Calculated properties

Task: estimate the GGA-PBE result for CsMn2P2 (I4/mmm) (-2.25% biaxial strain in the (110) plane, other dimensions held).
Answer: average nearest-neighbor distance 2.519 Å, d_min(Mn–first shell) 2.263 Å and largest Mn–ligand distance in the first coordination shell 2.263 Å

Q: What does GGA-PBEsol give for Ba2BiSbO6 (P4/mmm) (+1.2% [001]/[110] shear strain)?
A: The average nearest-neighbor distance is 2.279 Å, the d_min(Bi–first shell) is 2.149 Å and the largest Bi–ligand distance in the first coordination shell is 2.273 Å.

Q: What does GGA-PBEsol give for wüstite (FeO) (+1% equibiaxial strain in (001), other strain components zero)?
A: The average nearest-neighbor distance is 2.124 Å, the d_min(O–first shell) is 2.124 Å and the largest O–ligand distance in the first coordination shell is 2.146 Å.

Q: What does GGA-PBEsol give for TaNbN2 (P3m1) (on the lattice of TaWN2)?
A: The average nearest-neighbor distance is 1.963 Å and the avg. NN distance at the Nb site (4 neighbors) is 2.051 Å.

Task: estimate the GGA-PBEsol result for a 2D form of InBiPBr (with the lattice vectors of InBiPCl).
Answer: average nearest-neighbor distance 2.796 Å, vertical height h between the lowest and highest atoms 4.926 Å and avg. NN distance at the Br site (3 neighbors) 2.877 Å

Q: What does GGA-PBE give for LuGaO3 (C2/m) (on the lattice of InGaO3)?
A: The average nearest-neighbor distance is 1.915 Å and the avg. NN distance at the Lu site (6 neighbors) is 2.207 Å.

Task: estimate the r²SCAN result for RbHgCl3 (Pm-3m) (on the lattice of KHgCl3).
Answer: average nearest-neighbor distance 2.857 Å and avg. NN distance at the Rb site (12 neighbors) 3.731 Å

Task: estimate the GGA-PBEsol result for a 2D form of HfZrSe6 (biaxial strain ε∥ = +2%).
Answer: average nearest-neighbor distance 2.551 Å, vertical height h between the lowest and highest atoms 6.047 Å, d_min(Zr–first shell) 2.732 Å and largest Zr–ligand distance in the first coordination shell 2.884 Å

Task: estimate the GGA-PBEsol result for TaNbC2 (R-3m) (+2.25% axial strain along [0001] at fixed cross-section).
Answer: average nearest-neighbor distance 2.234 Å, d_min(Nb–first shell) 2.252 Å and largest Nb–ligand distance in the first coordination shell 2.252 Å

Q: What does GGA-PBEsol give for MgGa2O4 (Fd-3m) (with the lattice vectors of CdGa2O4)?
A: The average nearest-neighbor distance is 2.057 Å and the avg. NN distance at the Mg site (4 neighbors) is 2.058 Å.

Task: estimate the DFT-LDA result for NaLiTaVO6 (R3) (+2.4% biaxial strain in the (11-20) plane, other dimensions held).
Answer: average nearest-neighbor distance 1.886 Å, d_min(V–first shell) 1.730 Å and largest V–ligand distance in the first coordination shell 1.750 Å

Task: estimate the GGA-PBEsol result for TiNb3O8 (P2/m) (with the lattice vectors of TiV3O8).
Answer: average nearest-neighbor distance 1.914 Å and avg. NN distance at the Nb site (6 neighbors) 1.977 Å

Q: What does GGA-PBEsol give for Cd7S5Se2 (I-4m2) (+1.12% [001]/[110] shear strain)?
A: The average nearest-neighbor distance is 2.545 Å, the d_min(S–first shell) is 2.530 Å and the largest S–ligand distance in the first coordination shell is 2.535 Å.

Task: estimate the GGA-PBE result for Sn3Ge (P-4m2) (-2.4% equibiaxial strain in (001), other strain components zero).
Answer: average nearest-neighbor distance 2.715 Å, d_min(Sn–first shell) 2.684 Å and largest Sn–ligand distance in the first coordination shell 2.807 Å

Q: What does GGA-PBEsol give for Ba3B2As4 (P2_12_12_1) (+2% equibiaxial strain in (010), other strain components zero)?
A: The average nearest-neighbor distance is 2.313 Å, the d_min(As–first shell) is 1.864 Å and the largest As–ligand distance in the first coordination shell is 1.876 Å.

Q: What does GGA-PBEsol give for PtAgCuAl (Pmmm) (+2% biaxial strain in the (001) plane, other dimensions held)?
A: The average nearest-neighbor distance is 2.688 Å, the d_min(Ag–first shell) is 2.688 Å and the largest Ag–ligand distance in the first coordination shell is 2.842 Å.

Q: What does GGA-PBE give for PtCoOSe (R3m) (-3.6% equibiaxial strain in (10-10), other strain components zero)?
A: The average nearest-neighbor distance is 2.021 Å, the d_min(O–first shell) is 1.948 Å and the largest O–ligand distance in the first coordination shell is 2.006 Å.

Task: estimate the GGA-PBEsol result for a 2D form of GeSSe (with the lattice vectors of HfSSe).
Answer: average nearest-neighbor distance 2.521 Å, vertical height h between the lowest and highest atoms 2.800 Å and avg. NN distance at the Ge site (6 neighbors) 2.534 Å

Task: estimate the r²SCAN result for BaSrNb2O6 (P4/mmm) (+2.25% shear strain between [110] and [001]).
Answer: average nearest-neighbor distance 2.196 Å, d_min(Nb–first shell) 2.034 Å and largest Nb–ligand distance in the first coordination shell 2.036 Å

Q: What does GGA-PBE give for Li2SrTa2O7 (I4/mmm) (+3% axial strain along [001] at fixed cross-section)?
A: The average nearest-neighbor distance is 2.064 Å, the d_min(O–first shell) is 1.906 Å and the largest O–ligand distance in the first coordination shell is 2.138 Å.

Q: What does GGA-PBEsol give for Ni4N (P-43m) (on the lattice of Mn4N)?
A: The average nearest-neighbor distance is 1.726 Å and the mean radius of the first coordination shell around the nickel site is 1.726 Å.

Q: What does GGA-PBEsol give for a 2D form of C (-1% in-plane uniaxial strain perpendicular to the shortest lattice vector) (remark: doubtful: the k-mesh, or the interpolation on it, may be too coarse)?
A: The average nearest-neighbor distance is 1.408 Å, the d_min(C–first shell) is 1.408 Å, the largest C–ligand distance in the first coordination shell is 1.419 Å and the in-plane transverse strain is 0.259 %.

Task: estimate the GGA-PBEsol result for PbCdTe2 (R-3m) (+1% equibiaxial strain in (11-20), other strain components zero).
Answer: average nearest-neighbor distance 3.071 Å, d_min(Te–first shell) 3.022 Å and largest Te–ligand distance in the first coordination shell 3.226 Å

Task: estimate the GGA-PBEsol result for a 2D form of GaAsSe2Te.
Answer: average nearest-neighbor distance 2.662 Å, vertical height h between the lowest and highest atoms 6.286 Å, unit cell dimension a 3.806 Å and avg. NN distance at the Ga site (6 neighbors) 2.647 Å

Task: estimate the GGA-PBE result for ZrHf2Nb2N5 (Imm2) (with the lattice vectors of ZrRu2Nb2N5).
Answer: average nearest-neighbor distance 2.184 Å and avg. NN distance at the Hf site (6 neighbors) 2.199 Å

Q: What does GGA-PBEsol give for CoCuTe4 (P2_1/c) (+3% equibiaxial strain in (001), other strain components zero)?
A: The average nearest-neighbor distance is 2.591 Å, the d_min(Cu–first shell) is 2.654 Å and the largest Cu–ligand distance in the first coordination shell is 2.875 Å.

Task: estimate the GGA-PBE result for K2Pb2PSb (P3m1) (with the lattice vectors of K2Sn2PSb).
Answer: average nearest-neighbor distance 3.015 Å and avg. NN distance at the Pb site (3 neighbors) 2.856 Å

Q: What does GGA-PBEsol give for TaSiC2 (R3m) (with the lattice vectors of TiSiC2)?
A: The average nearest-neighbor distance is 1.924 Å and the avg. NN distance at the Ta site (4 neighbors) is 2.038 Å.

Task: estimate the GGA-PBEsol result for a 2D form of PtTe2.
Answer: average nearest-neighbor distance 2.669 Å, vertical height h between the lowest and highest atoms 2.753 Å, unit cell dimension a 3.960 Å and avg. NN distance at the Te site (3 neighbors) 2.669 Å

Q: What does r²SCAN give for PbCdSSe (Pmm2) (on the lattice of PbZnSSe)?
A: The average nearest-neighbor distance is 2.560 Å and the avg. NN distance at the Cd site (4 neighbors) is 2.518 Å.

Q: What does GGA-PBE give for PbSiCSn (P3m1) (with the lattice vectors of GeSiCSn)?
A: The average nearest-neighbor distance is 2.098 Å and the avg. NN distance at the Pb site (4 neighbors) is 2.542 Å.

Task: estimate the GGA-PBEsol result for CsCoCl3 (R-3m) (on the lattice of CsMnCl3).
Answer: average nearest-neighbor distance 2.654 Å and avg. NN distance at the Co site (6 neighbors) 2.448 Å